When tetragonal VNi15Sn4 (space group P4/mmm) is calculated with r²SCAN, the cell volume per atom is 12.2 Å³/atom. When ScNbCo2Bi2 (space group Pmn21) is calculated with r2SCAN + SOC, the r2SCAN band gap with spin-orbit coupling is 0.85 eV.